underdense amorphous InGaZnO<sub>4</sub> of density 5.24 g/cm³, In atom (bonded to 5 O; 2.62 Å from the defect) at an O vacancy holding two H (charge +2; as one H on metal and a hydroxyl; the missing O was bonded to 2 In and 2 Zn; nearest metals Zn at 1.9 Å, Zn at 2.0 Å, In at 2.3 Å, In at 2.7 Å and Ga at 3.5 Å)
functional: r²SCAN
remark: such values missed their lab check, which had only other elements; a learned potential made the glass; the sign means little, as η is near 1
C_Q(¹¹⁵In): -390 MHz
electric field gradient asymmetry parameter: 0.99